{"formula": "(101) surface of α-cristobalite SiO2 with a single-silanol density of 4.9 nm⁻²", "case": "Al atom (bonded to 3 I, and to O of the surface) of intact adsorbed AlI3, adsorbed at an areal density of 0.61/nm²", "xc": "r2SCAN on r2SCAN+rVV10 geometries", "Bader charge of Al (ground state) [e]": 2.23, "Bader charge of Al (with the core hole, counting its charge) [e]": 1.74, "adsorbate's gain of Bader electrons with the core hole (which overstates the charge transfer)": 0.14}
{"formula": "amorphous HfO2 layer between (001)-oriented Ti3AlC electrodes", "case": "added Al atom (bonded to 4 O at 1.74 to 1.81 Å; 2.9 Å into the amorphous HfO2 from the electrode's outer plane) at Al on Hf's site (2.9 Å into the amorphous HfO2 from the electrode's outer plane) in a stack", "xc": "r²SCAN", "remark": "one small model of the interface; includes a wider rearrangement of the stack; the stack's own moments are left out", "Bader charge of Al (ground state) [e]": 2.58, "gain of electrons on the atom with a core hole (in the bands within about 1 eV of the Fermi level)": 0.03}
{"formula": "bare α-Al2O3(0001)", "case": "surface Al atom (bonded to 3 O, and to Cl of the adsorbate; 0.3 Å above the adsorbate-free surface's top heavy atom; one of 3 alike) beside reacted WCl6 (split into Cl5OW (with O from the slab, on Al) and Cl (on Al)), coverage 0.73 per nm²", "xc": "r2SCAN on r2SCAN+rVV10 geometries", "remark": "other products may be lower", "Bader charge of Al (ground state) [e]": 2.47, "Bader charge of Al (with the core hole, counting its charge) [e]": 2.89, "range of the initial-state Al 2p3/2 shifts over the like atoms (highest less lowest) [eV]": 0.63}
{"formula": "bare AlN(10-10)", "case": "surface Al atom (bonded to 3 N, and to C of the adsorbate; 0.2 Å above the adsorbate-free surface's top heavy atom) beside reacted hexafluorobutadiene (split into 3 × F (on Al) and C4F3 (on Al and N)), coverage 1.08 per nm²", "xc": "r2SCAN on r2SCAN+rVV10 geometries", "remark": "other products may be lower", "Bader charge of Al (ground state) [e]": 2.38, "Bader charge of Al (with the core hole, counting its charge) [e]": 2.60}